3C-SiC, substitutional Cl on the C site (ClC), BTE-RTA, T = 300 K, q = +1, n_def = 1e20 cm⁻³, carrier-phonon scattering not included; HSE06 (partly with r2SCAN force constants) + T-matrix and Boltzmann transport (remark: the same calculation in r2SCAN missed its lab check on dopants that give free carriers; the defect's scattering is probably a little low; may not be converged in the phonon mesh; from a small supercell, whose images affect the defect strongly); frequency below which phonons contribute 50% of κL 2.2 THz; phonon mean free path at 50% cumulative thermal conductivity 2500 nm